DFT results

crystal, space group, case, theory, remark, result
H–Si(110) (one Si–H bond per top-layer atom), -, "Ru atom (bonded to 4 O) of intact adsorbed RuO4, adsorbate coverage of 0.80 per nm²", r2SCAN on r2SCAN+rVV10 geometries, "at best metastable, as a reacted form is lower; a bond of the surface opens; less sure, as electrons probably drifted into a level that the hole pulls down", "final-state Bader charge of Ru, including the core-hole charge 1.45 e; screening electrons gained by the adsorbate with the core hole (Bader count, which overstates charge transfer) 0.82"
"bare, unpassivated (110) InP", -, "Ru atom (in O3Ru; bonded to 3 O, and to In of the surface) of reacted RuO4 (split into O3Ru (on In and P) and O (on In and P)), adsorbate coverage of 0.68 per nm²", r2SCAN on r2SCAN+rVV10 geometries, "other products may be lower; less sure, as electrons probably drifted into a level that the hole pulls down", "final-state Bader charge of Ru, including the core-hole charge 0.75 e; screening electrons gained by the adsorbate with the core hole (Bader count, which overstates charge transfer) 0.80"
RhSi, Pnma, Ru substitutional on Rh (Ru_{Rh}), DFT-r2SCAN, -, net Bader charge of ruthenium -0.69 e; atomic magnetic moment of ruthenium 0 μ_B; relaxation volume ΔV_rel -0.3 Å³; minimum Ru-Si distance 2.41 Å; minimum Ru-Rh distance 2.86 Å
an extra Ru atom in amorphous SrTiO3, -, "charge +1, mean over cells' lowest sites", DFT-r2SCAN, a learned potential made the glass, Ru Bader charge 0.74 e; N↑ − N↓ 1 μ_B